Computed values

ωB97M-V//ωB97X-D3(BJ) gives gaseous TaOBr (name: bromooxotantalum) a Ta 6s share of the extra electron's orbital in the relaxed anion of 66 %, a Ta 5d share of the extra electron's orbital in the relaxed anion of 22 %, a share of the extra electron's orbital in the relaxed anion that lies outside the free atoms' occupied shells of 7 % and a root-mean-square radius of the extra electron's orbital in the relaxed anion of 2.1 Å.